Simulation summary

- Mg30CoAlO32 (space group P4/mmm): r2SCAN+U atomic volume 9.3 Å³ per atom
- trigonal elemental selenium: r2SCAN+rVV10 electron Fröhlich coupling constant α 0.12, Eb of the large electron polaron 2.1 meV, Fröhlich polaron mass for electrons 0.218 m_0, Fröhlich polaron coupling constant αh of valence-band holes 0.22, large hole polaron binding energy 3.87 meV, large-polaron mass m_pol (holes) 0.430 m_0
- Pd3Sn2Sb (space group Cmcm): r2SCAN+rVV10 formation enthalpy -0.49 eV atom⁻¹
- hexagonal iron monogermanide: DFT-r2SCAN modulus of rigidity 66 GPa, Young's modulus 165 GPa
- Cd3Tb (space group P6_3/mmc, #194): DFT-r2SCAN crystal density 8.89 g/cm³, ΔE vs. competing phases -23 meV per atom, density of states at the Fermi energy 0.46 per eV per atom
- BaMg5As4 (space group P-3m1): DFT-r2SCAN magnetization M 0.00 Bohr magnetons per atom
- stannite CdCu2GeTe4: r2SCAN+rVV10 bulk modulus K 54 GPa
- Pd4Se (space group P-42_1c, #114): G0W0@r2SCAN G0W0 electron lifetime at 2 eV 8.0 fs, G0W0 electron inelastic mean free path at 2 eV 3.9 nm, G0W0 electron inelastic mean free path at 5 eV 1.2 nm, G0W0 quasiparticle lifetime of holes 2 eV below the Fermi level 2.7 fs, inelastic mean free path (IMFP) of 2 eV holes from G₀W₀ 0.3 nm